We ran r2SCAN on antimony at the coincidence-lattice interface between Mo(110) and bcc Ta(110) (most stable site, 1 solute atom per 0.63 nm² of interface area, commensurate at 9:8 surface cells, rotation 19.5°, ε(Ta) = 1.1% and 1.1%) (remark: an idealized interface, with no sites tried inside the Ta; an atom of the conductor has entered the other material) and found that its shortest Sb-Mo distance from the solute is 2.68 Å, its shortest Sb-Ta distance from the solute is 2.72 Å, its Bader charge of the Sb solute is -0.90 e and its Voronoi volume of the Sb solute is 16.6 Å³.
When Sb substituting for Si at the (103)[010] symmetric tilt grain boundary in C11b MoSi2 (most stable site, one solute atom per 0.99 nm²) is calculated with r2SCAN, the shortest Sb-Mo distance from the solute is 2.65 Å, the shortest Sb-Si distance from the solute is 2.71 Å, the Bader charge of the Sb solute is -0.08 e and the Voronoi volume of the Sb solute is 14.7 Å³.